Calculated properties

Calculations on an O atom (bonded to 3 In and 1 Zn; 2.79 Å from the defect) at interstitial H (charge -1; as a hydroxyl; nearest metals Zn at 2.4 Å, In at 2.5 Å, Zn at 2.8 Å, Zn at 2.8 Å and Zn at 2.9 Å) in amorphous oxide of In and Zn in the atomic ratio 2:1 with LAK on r2SCAN geometries (remark: such values missed their lab check; a learned potential made the glass; it may ionize in a larger cell; metals trap two of the electrons, and in HSE06 such forms are almost never as stable as charge +1; includes a lasting rearrangement of the glass) yield a quadrupole coupling C_Q of ¹⁷O of 2.54 MHz.
Calculations on an O atom (bonded to 1 In, 1 Ga and 1 Zn; 2.13 Å from the defect) at an O vacancy holding two H (charge +2; as one H on metal and a hydroxyl; the missing O was bonded to 2 In and 1 Ga; nearest metals Ga at 1.8 Å, In at 2.1 Å, In at 2.5 Å, Ga at 2.9 Å and Zn at 3.1 Å) in a-In–Ga–Zn–O with cation ratio In:Ga:Zn = 2:3:1 with HSE06 on r2SCAN geometries (remark: such values missed their lab check; a learned potential made the glass) yield a quadrupole coupling C_Q of ¹⁷O of -5.19 MHz.
With r2SCAN, we obtain for an O atom (bonded to 2 In and 2 Ga; to 1 In and 2 Ga without the defect; 3.28 Å from the defect) at an O vacancy holding one H (charge -1; as H on metal; the missing O was bonded to 2 In and 1 Ga; nearest metals In at 1.9 Å, In at 1.9 Å, Ga at 1.9 Å, In at 3.3 Å and Ga at 3.5 Å) in amorphous In-Ga oxide (In:Ga = 1:2) (remark: such values missed their lab check; a learned potential made the glass; metals trap two of the electrons, and in HSE06 such forms are almost never as stable as charge +1) a quadrupole coupling C_Q of ¹⁷O of 3.90 MHz and a field-gradient asymmetry η of 0.55.
Calculations on an O atom (bonded to 1 In, 1 Ga and 1 Zn; 3.81 Å from the defect) at an O vacancy (charge 0; the missing O was bonded to 2 Ga and 1 Zn; nearest metals Ga at 1.5 Å, Ga at 1.5 Å, Zn at 2.0 Å, Ga at 2.9 Å and Zn at 3.5 Å) in a-In–Ga–Zn–O with cation ratio In:Ga:Zn = 1:3:2 with LAK on r2SCAN geometries (remark: such values missed their lab check; a learned potential made the glass) yield a quadrupole coupling C_Q of ¹⁷O of 4.66 MHz.
Calculations on an O atom (bonded to 1 In and 2 Ga; 3.66 Å from the defect) at an O vacancy (charge +2; the missing O was bonded to 3 Ga; nearest metals Ga at 1.8 Å, Ga at 2.0 Å, Ga at 2.3 Å, Ga at 2.5 Å and Ga at 3.2 Å) in amorphous oxide of In and Ga in the atomic ratio 1:5 with LAK on r2SCAN geometries (remark: such values missed their lab check; a learned potential made the glass; includes a lasting rearrangement of the glass) yield a quadrupole coupling C_Q of ¹⁷O of 5.07 MHz.
With LAK on r2SCAN geometries, we obtain for an O atom (bonded to 2 In and 1 Ga; 3.15 Å from the defect) at interstitial H (charge -1; as a hydroxyl; nearest metals Zn at 2.4 Å, In at 2.7 Å, In at 2.8 Å, In at 2.8 Å and Ga at 3.4 Å) in a-In–Ga–Zn–O with cation ratio In:Ga:Zn = 4:2:3 (remark: such values missed their lab check; a learned potential made the glass; it may ionize in a larger cell; metals trap two of the electrons, and in HSE06 such forms are almost never as stable as charge +1; includes a lasting rearrangement of the glass) a quadrupole coupling C_Q of ¹⁷O of 4.21 MHz.
With r2SCAN with semicore states, we obtain for an O atom (bonded to 4 Zn at 1.91 to 2.04 Å) in amorphous oxide of Ga and Zn in the atomic ratio 1:5 (defect-free, melt-quenched sample 4) (remark: such values missed their lab check; a learned potential made the glass) a quadrupole coupling C_Q of ¹⁷O of -2.78 MHz.
With LAK on r2SCAN geometries, we obtain for an O atom (bonded to 2 In and 1 Zn; to 2 In, 1 Ga and 1 Zn without the defect; 3.16 Å from the defect) at interstitial H (charge +1; as a hydroxyl; nearest metals Ga at 2.7 Å, Ga at 2.7 Å, In at 2.8 Å, In at 2.8 Å and In at 3.0 Å) in amorphous In-Ga-Zn oxide (In:Ga:Zn = 4:1:1) (remark: such values missed their lab check; a learned potential made the glass) a quadrupole coupling C_Q of ¹⁷O of 4.05 MHz.
Calculations on an O atom (bonded to 3 In and 1 Ga at 1.86 to 2.50 Å) in amorphous oxide of In and Ga in the atomic ratio 3:1 (defect-free, melt-quenched sample 7) with r2SCAN with semicore states (remark: such values missed their lab check; a learned potential made the glass; the sign means little, as η is near 1) yield a quadrupole coupling C_Q of ¹⁷O of -3.11 MHz.
With HSE06 on r2SCAN geometries, we obtain for an O atom (neighbours Ga at 1.83 Å (which has 4 O), Zn at 1.95 Å (4 O), Zn at 1.96 Å (4 O); 3.17 Å from the defect) at an O vacancy holding one H (charge -1; as H on metal; the missing O was bonded to 2 Ga and 1 Zn; nearest metals Ga at 1.8 Å, Ga at 1.8 Å, Zn at 2.4 Å, Zn at 3.0 Å and Zn at 3.3 Å) in amorphous oxide of Ga and Zn in the atomic ratio 1:1 (remark: such values missed their lab check; a learned potential made the glass; metals trap two of the electrons; the sign means little, as η is near 1) a quadrupole coupling C_Q of ¹⁷O of -2.49 MHz and a field-gradient asymmetry η of 0.93.
With r2SCAN, we obtain for an O atom (bonded to 4 In; 3.91 Å from the defect) at interstitial H (charge +1; as a hydroxyl; nearest metals In at 2.5 Å, In at 2.6 Å, In at 2.7 Å, In at 2.8 Å and Zn at 2.9 Å) in amorphous oxide of In and Zn in the atomic ratio 5:1 (remark: such values missed their lab check; a learned potential made the glass) a quadrupole coupling C_Q of ¹⁷O of 2.15 MHz and a field-gradient asymmetry η of 0.44.
With LAK on r2SCAN geometries, we obtain for an O atom (bonded to 1 In and 2 Ga; 2.66 Å from the defect) at an O vacancy (charge 0; the missing O was bonded to 2 In and 2 Ga; nearest metals Ga at 1.3 Å, In at 1.9 Å, In at 2.2 Å, Ga at 2.6 Å and Ga at 3.6 Å) in amorphous In-Ga oxide (In:Ga = 1:1) (remark: such values missed their lab check; a learned potential made the glass) a quadrupole coupling C_Q of ¹⁷O of 5.20 MHz.